amorphous InGaZnO4 (cooled at 270 K/ps), Ga atom (neighbours O at 1.78, 1.84, 1.92 and 1.93 Å; nearest metal Ga at 2.73 Å; 2.01 Å from the defect) at an O vacancy (charge +2; the missing O was bonded to 1 Ga and 2 Zn; nearest metals Ga at 2.0 Å, Ga at 3.0 Å, Zn at 3.0 Å, Zn at 3.0 Å and Ga at 3.1 Å)
functional: r2SCAN ΔSCF
remark: not checked against measurements; a learned potential made the glass; includes a lasting rearrangement of the glass; without the cell's charged background, about 0.2 eV higher per unit of positive charge
Ga 2p chemical shift in binding energy, referenced to the average of all Ga sites in the defect-free film: 0.80 eV

Si–O bond scission in aqueous Si(OSiH3)2Cl-OSiH3, a molecular model of SiO2, by H2O with the aid of H3PO4, 3 additional explicit water molecules, 1 M etchant, associative mechanism
functional: ωB97M-V/SMD//B3LYP-D4
remark: this method missed its lab check
ΔEel(separated reactants → TS4, Si–O scission): -12.1 kJ mol⁻¹
electronic energy of the product complex relative to the isolated reactants: -25.1 kJ mol⁻¹